Simulation summary

Formula; Symmetry; Method; Crystal density [g/cc]; Cohesive energy (E_coh) [eV atom⁻¹]; DOS at the Fermi level [per eV per atom]
MnFe3AlB4; P4_2mc, no. 105; r²SCAN; 6.19; 5.37; 0.298